compound & space group & system & theory & remark & result \\
\hline
monoclinic RuV3CN & C2, no. 5 & - & r²SCAN & - & lattice constant a 5.751 Å; unit-cell edge length b 7.751 Å; lattice parameter c 4.102 Å; crystallographic density Dx 7.256 g/cm^3; mean NN distance 1.999 Å; average distance d_avg from V to the 3 nearest atoms 2.014 Å \\
Mg4Pd5Cu & P4/mmm & - & r²SCAN & - & lattice constant a 3.165 Å; lattice parameter c 15.09 Å \\
NaIn2BiI6 & R3 & - & HSE06 & - & lattice constant a 8.503 Å; lattice parameter c 21.53 Å \\
hexagonal MoTiS2Te2 & P-6m2, no. 187 & In substituting for Mo, substitution level 1/4 & rev-vdW-DF2 & - & lattice constant a 3.406 Å; lattice parameter c 13.39 Å; mean distance between the dopant and its 6 nearest neighbours 2.976 Å; ΔV/V (per-atom volumes) 4.127 % \\
tetragonal Ni5PdPtFe & P4/mmm, no. 123 & - & PBEsol & - & lattice constant a 3.671 Å; lattice parameter c 6.955 Å \\
tetragonal GaRh2BaAs & I4mm, no. 107 & Hg substituting for Ga, substitution level 1/5 & r²SCAN & - & lattice constant a 4.224 Å; lattice parameter c 12.07 Å; mean distance between the dopant and its 4 nearest neighbours 2.732 Å; ΔV/V (per-atom volumes) 0.856 % \\
delta-SnAu & P6_3/mmc, no. 194 & Ti substituting for Sn, substitution level 1/16 & r²SCAN & - & lattice constant a 4.336 Å; lattice parameter c 5.603 Å; mean distance between the dopant and its 6 nearest neighbours 2.799 Å; ΔV/V (per-atom volumes) -1.010 % \\
triclinic Zn11PdCa & P-1, no. 2 & - & r²SCAN & - & lattice constant a 5.132 Å; unit-cell edge length b 6.702 Å; lattice parameter c 6.802 Å \\
rhombohedral calcium stannate (CaSnO3) & R-3, no. 148 & P substituting for Sn, substitution level 1/8 & r²SCAN & - & lattice constant a 5.462 Å; lattice parameter c 15.28 Å; mean distance between the dopant and its 6 nearest neighbours 1.761 Å; ΔV/V (per-atom volumes) -1.621 % \\
rhombohedral BaB2PbO6 & R-3, no. 148 & N substituting for O, substitution level 1/24 & HSE06 & - & lattice constant a 5.096 Å; lattice parameter c 18.26 Å; average distance from the impurity site to its closest neighbour 1.452 Å; ΔV/V (per-atom volumes) 0.585 % \\
orthorhombic magnesium orthosilicate (Mg2SiO4) & Cmc2_1, no. 36 & Ca substituting for Mg (4-fold site), substitution level 1/12 & r²SCAN & - & lattice constant a 2.790 Å; unit-cell edge length b 9.448 Å; lattice parameter c 9.412 Å; mean distance between the dopant and its 4 nearest neighbours 2.225 Å; ΔV/V (per-atom volumes) 2.198 % \\
wurtzite gallium nitride & - & Bi substituting for Ga, substitution level 1/18 & r²SCAN & - & lattice constant a 3.216 Å; lattice parameter c 5.263 Å; mean distance between the dopant and its 4 nearest neighbours 2.282 Å; ΔV/V (per-atom volumes) 3.668 % \\
tetragonal Ag2KSbSe4 & I-42m, no. 121 & - & HSE06 & - & lattice constant a 7.117 Å; lattice parameter c 9.398 Å; crystallographic density Dx 4.831 g/cm^3; mean NN distance 2.652 Å; smallest interatomic separation 2.490 Å \\
tetragonal Ag3MnSe4 & I-42m, no. 121 & - & r²SCAN & - & lattice constant a 5.930 Å; lattice parameter c 11.45 Å; crystallographic density Dx 5.730 g/cm^3; mean NN distance 2.446 Å; smallest interatomic separation 2.349 Å \\
tetragonal InLa2Ge2 & P4/mbm, no. 127 & - & PBEsol & - & lattice constant a 7.593 Å; lattice parameter c 4.400 Å; crystallographic density Dx 7.042 g/cm^3; mean NN distance 2.853 Å; average distance d_avg from La to the 15 nearest atoms 3.519 Å \\
cubic W2VNb & F-43m, no. 216 & - & r²SCAN & - & lattice constant a 6.309 Å \\
tetragonal CuNi3 & P4/mmm, no. 123 & Pd substituting for Cu, substitution level 1/8 & PBEsol & - & lattice constant a 2.472 Å; lattice parameter c 7.016 Å; mean distance between the dopant and its 12 nearest neighbours 2.532 Å; ΔV/V (per-atom volumes) 1.181 % \\
monoclinic Al4Ga3P6As & Cm, no. 8 & Si substituting for Ga (site 1 of 3), substitution level 1/9 & r²SCAN & - & lattice constant a 16.79 Å; unit-cell edge length b 3.898 Å; lattice parameter c 9.492 Å; mean distance between the dopant and its 4 nearest neighbours 2.289 Å; ΔV/V (per-atom volumes) -0.692 % \\
trigonal WAl2O6 & P-31m, no. 162 & - & HSE06 & - & lattice constant a 4.749 Å; lattice parameter c 4.271 Å; crystallographic density Dx 6.645 g/cm^3; mean NN distance 1.896 Å; smallest interatomic separation 1.893 Å \\
KHBr2 & I4/mcm & - & HSE06 & - & lattice constant a 7.420 Å; lattice parameter c 8.394 Å; crystallographic density Dx 2.873 g/cm^3; mean NN distance 2.145 Å; smallest interatomic separation 1.699 Å \\
monoclinic Hf2Se3Te & C2/m, no. 12 & I substituting for Te, substitution level 1/4 & r2SCAN+D3(BJ) & - & lattice constant a 26.62 Å; unit-cell edge length b 3.789 Å; lattice parameter c 6.566 Å; mean distance between the dopant and its 3 nearest neighbours 2.948 Å; ΔV/V (per-atom volumes) -0.219 % \\
InAlSb2 & R3m & Ge substituting for Al (site 2 of 2), 1 in 8 & r²SCAN & - & lattice constant a 4.515 Å; lattice parameter c 44.09 Å; mean distance between the dopant and its 4 nearest neighbours 2.762 Å; ΔV/V (per-atom volumes) 0.571 % \\
monoclinic H2MnAsO5 & C2/c, no. 15 & - & PBEsol & not the ground state & lattice constant a 6.897 Å; unit-cell edge length b 7.953 Å; lattice parameter c 7.458 Å \\
monoclinic Al4Cu4WTa3 & Cm, no. 8 & Zr substituting for Ta (next to 5 Al, 7 Cu, 3 Ta and 1 W), with 16.7% zirconium & r²SCAN & - & lattice constant a 8.505 Å; unit-cell edge length b 5.022 Å; lattice parameter c 8.037 Å; mean distance between the dopant and its 16 nearest neighbours 2.959 Å; ΔV/V (per-atom volumes) 1.536 % \\